Simulation summary

Crystal & System & Functional & Remark & Result \\
\hline
gaseous MoH2 & name: molybdenum dihydride & G0W0@ωB97X-D3(BJ)//ωB97X-D3(BJ) & not checked against measurements & binding energy of occupied level 1 counted down from the HOMO, degenerate levels counted once 8.3 eV; binding energy of occupied level 2 counted down from the HOMO, degenerate levels counted once 8.9 eV; binding energy of occupied level 3 counted down from the HOMO, degenerate levels counted once 10.3 eV; binding energy of occupied level 4 counted down from the HOMO, degenerate levels counted once 10.7 eV; binding energy of occupied level 5 counted down from the HOMO, degenerate levels counted once 10.9 eV; binding energy of occupied level 6 counted down from the HOMO, degenerate levels counted once 11.2 eV \\
gaseous SnH3Me & name: trihydrido(methyl)tin & G0W0@ωB97X-D3(BJ)//ωB97X-D3(BJ) & - & binding energy of occupied level 1 counted down from the HOMO, degenerate levels counted once 10.9 eV \\
gaseous MoOF4 & name: tetrafluorooxomolybdenum & G0W0@ωB97X-D3(BJ)//ωB97X-D3(BJ) & not checked against measurements & binding energy of occupied level 1 counted down from the HOMO, degenerate levels counted once 14.6 eV; binding energy of occupied level 2 counted down from the HOMO, degenerate levels counted once 14.9 eV; binding energy of occupied level 3 counted down from the HOMO, degenerate levels counted once 15.3 eV; binding energy of occupied level 4 counted down from the HOMO, degenerate levels counted once 15.7 eV; binding energy of occupied level 5 counted down from the HOMO, degenerate levels counted once 16.1 eV; binding energy of occupied level 6 counted down from the HOMO, degenerate levels counted once 16.8 eV \\
gaseous InF3 & name: indium trifluoride & G0W0@ωB97X-D3(BJ)//ωB97X-D3(BJ) & - & binding energy of occupied level 1 counted down from the HOMO, degenerate levels counted once 14.3 eV \\